Hf3CoB7 (#63) was studied in r²SCAN, where its 450 nm reflectance equals 44 %, its 550 nm reflectance equals 49 %, its 633 nm reflectance equals 50 % and its 650 nm reflectance equals 49 %.